DFT results

bilayer of boron phosphide on WSSe (Se-W-S from the bottom) in AbA Cb stacking, sites lettered from the bottom, anions in capitals, strained to a common lattice by DFT-LDA (remark: not checked against measurements) → ΔE relative to AbA Ba stacking -28.64 meV per unit cell, perpendicular distance between facing atomic planes of neighbouring layers 3.175 angstrom, potential step (top vacuum minus bottom vacuum) -443.8 mV, interlayer shear mode of rigid layers 30.8 cm⁻¹, rigid-layer compressional mode frequency 57.0 cm⁻¹